Computed values

| compound | symmetry | case | theory | remark | result | expt. |
|---|---|---|---|---|---|---|
| Al₂Ga₃InAs₆ | #6 | - | DFT (r2SCAN) | - | mean bond length at the In site for 4-fold coordination 2.592 Å; mean bond length at the Ga site for 4-fold coordination 2.468 Å | - |
| Al2AsSb | R3m | (11-20) surface, 6.3 Å film | WC | doubtful: it includes the strain energy of another functional's geometry | specific surface energy 0.69 J/m2 | - |
| ordered Ga₀.₅Al₀.₅N | #156 | - | PBE+D3(BJ) | - | V/N 11.0 Å³ per atom | - |
| tungsten ditelluride | #31 | substitutional As on the Te site (site 3 of 4), 1 in every 16 substituted | optB88-vdW | - | near-Fermi-level density of states (DOS, window half-width ≈ 0.4 eV) 0.294 states/eV per atom | - |
| L12 PdCu3 | Pm-3m | (111) surface, 6.4 Å film | PET-OMat-S (machine-learned potential) | - | specific surface energy 1.40 J/m2 | - |
| ZnCd₂S₂Se | #156 | (112̄0) slab, 8.3 Å slab | DFT (LDA) | - | electron affinity 4.62 eV | - |
| HfZr2TaS8 | P3m1 | - | PBE+D3(BJ) | - | near-Fermi-level density of states (DOS, window half-width ≈ 0.4 eV) 0.209 states/eV per atom; energy relative to the composition-weighted average of HfZrS₄ and ZrTaS₄ in their P3̄m1 forms 7.906 meV atom⁻¹ | - |
| GeSiN₂O | #9 | - | r2SCAN+rVV10 | doubtful: it includes the strain energy of another functional's geometry | ΔEf -1.30 eV atom⁻¹ | - |
| hcp Ru | P63/mmc | (0001) surface, 4.2 Å film | DFT (PBE) | - | specific surface energy 2.53 J/m2 | - |
| W₂Nb₂S₆TeSe | #6 | - | vdW-DF-cx | doubtful | near-Fermi-level density of states (DOS, window half-width ≈ 0.4 eV) 0.443 states/eV per atom | - |
| HgCdSSe | #156 | neutral vacant Cd site, 36-atom supercell, referenced to the pure elements | PET-OMat-S (machine-learned potential) | - | E_f 3.01 eV | - |
| Sn3SeTe2 | P-3m1 | Br substituting for Se, 1 in 4 | DFT (LDA) | - | calculated E_gap (HOMO-LUMO) 0.000 eV | - |
| beta-GaAlO3 | C2/m | (100) surface, 5.9 Å film | PET-OMat-S (machine-learned potential) | - | specific surface energy 0.59 J/m2 | - |
| ordered Ta₂Se₀.₅S₀.₅ | #99 | (110) slab, 9.4 Å slab | DFT (PBEsol) | - | mean distance to the closest neighbouring atom 2.569 Å; film thickness (nucleus to nucleus) 7.861 Å; minimum interatomic distance 2.443 Å | - |
| Li2TaNbO6 | R-3 | (11-20) surface, 7.7 Å film | DFT (PBEsol) | - | mean distance to the closest neighbouring atom 1.920 Å; film thickness (nucleus to nucleus) 7.326 Å; minimum interatomic distance 1.769 Å | - |
| GeSi2N4 | P21/m | (010) surface, 7.4 Å film | DFT (PBEsol) | - | VBM depth below vacuum 5.87 eV | - |
| ferroelectric orthorhombic hafnium oxide | - | - | DFT (r2SCAN) | - | calculated max. energy gap near EF 4.818 eV; calculated E_gap (HOMO-LUMO) 4.818 eV | HfO2 (phase not stated): band gap 6.0 eV |
| In2SeS | R3m | sheet, 4 layers | rVV10 | - | calculated energy band gap 0.50 eV | - |
| Al₅Ni₂ | #12 | neutral vacant Al site (next to 8 Al and 5 Ni), 28-atom simulation cell | TPSS | - | near-Fermi-level density of states (DOS, window half-width ≈ 0.4 eV) 0.357 states/eV per atom | - |
| AlSc₂N₃ | #71 | - | PET-OMat-S (machine-learned potential) | - | V/N 10.6 Å³ per atom | - |
| SnMg₂SiN₄ | #7 | - | PET-OMat-S (machine-learned potential) | - | K0 139 GPa | - |
| Al₂RhRu | #123 | substitutional Au on the Rh site, 25% Au substitution | DFT (r2SCAN) | - | lattice parameter a 4.201 Å; unit-cell edge length c 3.044 Å; average bond length at the dopant site (8 nearest neighbors) 2.665 Å; change in cell volume per atom 1.780 % | - |
| zincblende magnesium selenide | - | (110) slab, 10.5 Å slab | DFT (PBEsol) | - | mean distance to the closest neighbouring atom 2.529 Å; film thickness (nucleus to nucleus) 8.685 Å; minimum interatomic distance 2.495 Å | - |
| Ni₃Fe₂ | #12 | - | DFT (LDA) | - | lattice parameter a 8.107 Å; lattice parameter b 2.432 Å; unit-cell edge length c 5.991 Å; mass per unit volume 9.271 g cm⁻³; mean distance to the closest neighbouring atom 2.422 Å; β (conventional cell) 119.2 ° | - |
| Fe2CoPd | P4/mmm | (110) surface, 7.6 Å film | DFT (PBEsol) | - | near-Fermi-level density of states (DOS, window half-width ≈ 0.2 eV) 0.904 states/eV per atom; highest spin moment of any atom 2.952 μ_B | - |
| alpha-silicon nitride | - | substitutional O on the N site (site 1 of 4), 1 in every 16 substituted | DFT (PBE) | - | lattice parameter a 7.878 Å; unit-cell edge length c 5.709 Å; average bond length at the dopant site (3 nearest neighbors) 1.898 Å; change in cell volume per atom 2.019 % | - |
| ordered Hf₀.₂₅Zr₀.₇₅O₂ | #121 | neutral vacant O site (next to 1 Hf and 1 Zr), 24-atom supercell, referenced to the pure elements | MACE-MPA-0 (machine-learned potential) | - | E_f 5.85 eV | - |
| Sn₈AuIn | #21 | - | DFT (r2SCAN) | doubtful: it includes the strain energy of another functional's geometry | ΔEf 0.10 eV atom⁻¹ | - |
| Al5GaTe3Se3 | - | sheet | HSE06@PBE | - | calculated energy band gap 2.52 eV | - |
| Cs2O | R-3m | (11-20) surface, 8.5 Å film | DFT (PBE) | - | electron affinity 1.42 eV | Cs2O (R-3m): electron affinity 0.6 eV |
| SnGe2Se3 | Cm | (010) surface, 8.0 Å film | HSEsol | - | electron affinity 3.91 eV | - |
| CoPtNi | - | (001) film, about 13 Å thick ({0001} on the underlying hexagonal axes) | DFT (PBEsol) | - | E_vac − EF 4.97 eV | - |